Compound	Space group	Method	Volume [Å³/atom]
Cu3Ag	I4/mmm	MACE-MPA-0 (machine-learned potential)	13.6